DFT results

We ran r²SCAN on MgBeO2 in Pmn21 and found that its calculated band gap is 5.61 eV.